With HISS, we obtain for an In vacancy near the interface of Al2O3 on As-terminated In0.5Ga0.5As(001) (5.4 Å into the In0.5Ga0.5As from interface 2, the lower As-terminated (001) face of In0.5Ga0.5As against Al2O3, at a site bonded to 4 As, Fermi level at the VBM of In0.5Ga0.5As, against tetragonal In) (remark: one site in one model; the defect moves or rebonds away from this site; a hybrid's energy for a metal is a doubtful reference; not checked against measurements) a formation energy (q = +3) of 2.54 eV, a formation energy (q = +2) of 2.74 eV and a formation energy (q = +1) of 2.85 eV. With r2SCAN+rVV10//rev-vdW-DF2, we obtain for the reaction MoCp2Cl2* → Mo(cyclo[CCHCHCHCH])CpCl2* + H* on Mo(110) precovered with 11.4 O per nm² (slab cell with a surface area of 1.75 nm²) (remark: the same calculation in rev-vdW-DF2 missed its lab check on clean surfaces' barriers; the layer has a lower arrangement that the search missed; the layer rearranges into a higher form than its reference, and a lower one may exist) an activation barrier relative to the adsorbed reactant of 1.47 eV. Calculations on an O atom (bonded to 2 In and 1 Ga; 3.17 Å from the defect) at interstitial H (charge -1; as H on metal; nearest metals In at 1.9 Å, In at 2.0 Å, In at 3.0 Å, Zn at 3.5 Å and Zn at 3.6 Å) in amorphous In-Ga-Zn oxide (In:Ga:Zn = 2:1:3) with r²SCAN (remark: such values missed their lab check; a learned potential made the glass; usually not the lowest form at this charge; includes a lasting rearrangement of the glass) yield a C_Q(¹⁷O) of 4.53 MHz and a η_Q of 0.46. Calculations on the reaction CO* → C* + O* on Al/Cu-terminated η2-CuAl(001) (axes b < c < a) with r2SCAN+rVV10//rev-vdW-DF2 (remark: the same calculation in rev-vdW-DF2 missed its lab check; the surface itself rearranges) yield an activation barrier relative to the adsorbed reactant of 1.05 eV and a transition-state energy referenced to the vapor-phase reactant of 0.26 eV. With rev-vdW-DF2, we obtain for the transition state for diffusion of O into the Pd(111) surface (the most weakly bound atom of an adsorbed layer of 15.1 O atoms/nm² (9 per cell), with the others left on the surface, between its most stable site on the surface and that up to 2.15 Å deep) (remark: the highest saddle may be that of a move along the surface; the saddle leads to a state with a displaced host atom) an O z-coordinate relative to the top atoms of the clean slab (positive towards vacuum) of 1.15 Å, a shortest O–Pd distance of 1.97 Å, a distance between O and its nearest O neighbour in the adsorbed layer of 2.69 Å and an atoms-in-molecules (AIM) charge of oxygen of -0.58 e. With r2SCAN+rVV10, we obtain for a free-standing (001) slab of monoclinic (P21/c) ZrO2 with 6 cation layers (2x1 cell, bare film, Ba-doped at 1 Zr sites with 1 O vacancy, cell area 54 Å², dopants in the 2nd cation layer) (remark: this method missed its lab check; includes a lasting rearrangement of the host; the doped film is only metastable with the dopants in the middle) a Ba segregation energy with respect to the film middle (negative = segregation favored) of -0.759 eV per Ba. Calculations on an O-site vacancy (V_O) in periclase (MgO) (net spin moment: 0 μB for charge +2, 1 μB for charge +1) with DD-r2SCAN yield an E(+2/+1) - E_VBM of 3.62 eV and an E_CBM - E(+2/+1) of 5.00 eV. Calculations on an O atom (bonded to 3 In and 1 Zn; 3.51 Å from the defect) at an O vacancy with one H 2.3 Å away (charge -1; as H on metal; the missing O was bonded to 2 In and 2 Zn; the metals nearest to the vacant site are Zn at 1.6 Å, In at 1.8 Å, Zn at 1.9 Å, In at 2.3 Å and Ga at 3.4 Å) in amorphous InGaZnO4 (cooled at 270 K/ps) with r²SCAN (remark: such values missed their lab check; a learned potential made the glass; it may ionize in a larger cell; metals trap two of the electrons, and in HSE06 such forms are almost never as stable as charge +1) yield a C_Q(¹⁷O) of 3.28 MHz and a η_Q of 0.76. Calculations on a P substitutional on Si adjacent to a Cl substitutional on C (P_Si–Cl_C) in 4H-SiC in P6_3mc (4H polytype, charge +2, Cs symmetry, local vibrational mode: the 2nd highest of 3, mostly of atoms other than the defect's P, in a phonon gap) with r²SCAN yield a fraction of the mode's kinetic energy on a C atom 1.81 Å from the defect's P atom (larger fraction of 2 such atoms) of 0.35, a squared amplitude of the normalised mass-weighted eigenvector on a C atom 1.81 Å from the defect P, smaller of 2 such values of 0.29, a fraction of the mode's kinetic energy on a Si atom 2.43 Å from the defect's P atom (larger fraction of 2 such atoms) of 0.08, a squared amplitude of the normalised mass-weighted eigenvector on a Si atom 2.43 Å from the defect P, smaller of 2 such values of 0.06 and a fraction of the mode's kinetic energy localized on the defect's P atom of 0.04. With RPBE, we obtain for Cl diffusion along the Σ3 (112)[1-10] symmetric tilt grain boundary in fcc Rh (remark: the same calculation in r2SCAN missed its lab check) an E_m of the substitutional Cl–Rh vacancy pair along [1-10] of 1.44 eV, an E_m of the substitutional Cl–Rh vacancy pair along [11-1] of 1.42 eV and a diffusion barrier of the Cl interstitial or interstitialcy along [1-10] of 0.39 eV. With r²SCAN, we obtain for a K substitutional on Y (K_Y) in yttrium aluminum garnet (Y3Al5O12) a QTAIM charge of the K atom with the defect in the -2 charge state of 0.79 e. Calculations on gaseous SiPh(OMe) (name: methoxo(phenyl)silicon) with binary-encounter-Bethe (BEB) theory on G0W0 levels//ωB97X-D3(BJ) (remark: not checked against measurements) yield a total electron-impact ionization cross section Q_ion(10 eV) of 0.607 Å², a total electron-impact ionization cross section Q_ion(12 eV) of 1.81 Å², a total electron-impact ionization cross section Q_ion(15 eV) of 4.36 Å², a total electron-impact ionization cross section Q_ion(20 eV) of 9.19 Å², a total electron-impact ionization cross section Q_ion(30 eV) of 16.1 Å² and a total electron-impact ionization cross section Q_ion(50 eV) of 21.5 Å². Calculations on the band of the antisymmetric Al-O stretch of OH bonded to two Al (mixed with the bend of OH bonded to two Al; one mode per cell) at the reacting site before the step O-H* + (O)2HfCl2* → (O)3HfCl* + HCl (earlier: HfCl4 binds at O-H and loses Cl as HCl, then the grafted group loses Cl as HCl to another O-H) on (0001)-oriented α-Al2O3 with a hydroxylated surface (15.3 bridging OH sites/nm²) (1.4 nm² per periodic cell) with PBEsol yield an average interatomic distance in the bonds that stretch of 1.846 Å. Calculations on the recoil ejection of SiF2 from the surface of NH2- and NH-bearing amorphous Si3N4 in reconstructed form, with HF added at 6.9 per nm² (recoil group: whole SiF2, direction: outward normal, Si-N bonds to surface: 2, depth of group's Si below highest atom: 3.41 Å, cell: 1.16 nm², temperature: 0 K) with PBEsol on r2SCAN geometries (remark: not checked against measurements; a learned potential made the glass) yield an unrelaxed removal energy of neutral SiF2 (all atoms fixed) of 8.48 eV. With rev-vdW-DF2//r2SCAN+rVV10, we obtain for the etch step *NH + HCl(g) → Cl (on 2 Mo) + *NH-H (HCl splitting its H-Cl bond; once the site has reacted with 1 HCl) on clean β-Mo2N(001) (1.44 nm² slab cell) (remark: not checked against measurements; its electronic state is in doubt; r2SCAN+rVV10's magnetism here may be an artefact; the surface is metastable, as it has a lower form) a reaction energy from the separated reactants to the product of -1.20 eV. Calculations on the reaction O-H* + SnCl4 → O-SnCl3* + HCl (first ligand exchange) on hydroxylated β-Ga2O3(010) with 5.8 terminal and 5.8 bridging OH/nm² (in-plane supercell area 1.37 nm²) with transition-state theory on HSE06-D3(BJ)//r2SCAN+rVV10 (remark: r2SCAN+rVV10 missed its lab check on barriers; the products lie above the transition state) yield a log10 of the rate constant in s⁻¹ from the adsorbed state at 100 °C of -5.0, a log10 of the rate constant in s⁻¹ from the adsorbed state at 200 °C of -1.3, a log10 of the rate constant in s⁻¹ from the adsorbed state at 300 °C of 1.2 and a log10 of the rate constant in s⁻¹ from the adsorbed state at 400 °C of 2.8. With r2SCAN+rVV10, we obtain for the reaction Ga(C2H5)2* → GaC2H5* + H* + C2H4(g) (β-hydride elimination; the group's β H atom goes to a surface In atom that is bonded to its site) at two bonded surface atoms (In-H and As-Ga(C2H5)2) on otherwise clean InAs(110) surface (in-plane supercell area 1.57 nm²) (remark: not checked against measurements) an energy of reaction to the separated products of 1.58 eV, a ΔE(ads. products), pre-desorption reaction energy of 1.02 eV and a desorption energy of the gas-phase product of 0.57 eV. Calculations on Cr in an interstitial position adjacent to an Au substitutional (Cr_i–Au_Si) in diamond cubic Si in Fd-3m (charge 0, spin 3/2, about C3v symmetry, nucleus: Si with 3 Si at 2.35 to 2.36 Å, 1 Au at 2.50 Å and 1 Cr at 2.69 Å, 2.69 Å from the atom with the most spin, mean of 3 alike) with r2SCAN on HSE06 geometries (remark: may be spin-contaminated; sensitive to the k-mesh) yield a net spin within the atom's Voronoi cell of -0.118 electrons. With r2SCAN+rVV10, we obtain for the band of the bend of OH bonded to Hf and Si (one mode per cell) at the reacting site before the step O-HfCl3* + Me2NNH2 → O-HfCl2(NHNMe2)* + HCl (earlier: HfCl4 binds at O-H and loses Cl as HCl) on hydroxylated α-cristobalite SiO2(101) (single silanols, 4.9 OH/nm²) (1.6 nm² per periodic cell) (remark: such values missed their lab check in r2SCAN+rVV10) a harmonic frequency ω of 1136 cm⁻¹ and a harmonic wavenumber ν̃ of the deuterated analogue (D instead of H) of 870 cm⁻¹. With r2SCAN ΔSCF on r2SCAN+rVV10 geometries, we obtain for an O atom (in C2H3O2; bonded to C, and to La of the surface; accepting an H bond from O) of the adsorbed product of the step OH* + AcOH → OAc* + H2O on hydroxyl-covered hexagonal La2O3(0001) bearing 10.0 OH groups per square nanometer (adsorbate coverage of 0.83 per nm²) (remark: its lab check passed, but had no case like this; one of several forms of this termination; the surface is metastable, as it has a lower form; the substrate's O line converged slowly; the product may have lower forms; a little less sure, as it converged slowly) an oxygen 1s core-electron binding energy shift (ΔCEBE) from the same level in the substrate of 3.62 eV and a final-state (screening) contribution to the O 1s binding energy shift from the substrate line of 1.51 eV. Calculations on the gas-phase ligand-exchange reaction WBr5 + Al(CH3)3 → W(CH3)Br4 + Al(CH3)2Br with ωB97X-D3(BJ) (ωB97X-V for some structures) yield a transition-state entropy at 298 K and 1 bar (relative to the separated reactants, doublet path) of -185.6 J/(mol K) and a zero-point contribution to the transition-state enthalpy (relative to the separated reactants, doublet path) of 2.8 kJ/mol. With HSE06 on r2SCAN geometries, we obtain for an O atom (bonded to 4 Zn; 3.10 Å from the defect) at interstitial H (charge +1; as a hydroxyl; nearest metals Zn at 2.4 Å, Ga at 2.5 Å, Zn at 2.6 Å, Ga at 2.6 Å and Zn at 2.8 Å) in a-GaZnO (Ga:Zn = 1:5) (remark: such values missed their lab check; a learned potential made the glass) a C_Q(¹⁷O) of -2.12 MHz. Calculations on the reaction TaBr5(g) + 5/3 NH3(g) → TaN(s) + 1/3 N2(g) + 5 HBr(g) with optB88-vdW//rev-vdW-DF2 (remark: this method missed its lab check, putting depositions too far uphill) yield an electronic contribution to the reaction energy of 2.90 eV, a Gibbs free energy of reaction at 200 °C and 1 bar partial pressure of each gas of 0.78 eV, a Gibbs free energy of reaction at 300 °C and 1 bar partial pressure of each gas of 0.46 eV and a Gibbs free energy of reaction at 400 °C and 1 bar partial pressure of each gas of 0.14 eV. Calculations on the gas-phase dissociative ionization e⁻ + ZnEt(NMe2) → ZnEt + NMe2⁺ (rearranged) + 2 e⁻ with ωB97M-V//ωB97X-D3(BJ) (remark: not checked against measurements) yield a 0 K thermochemical threshold energy of 8.65 eV.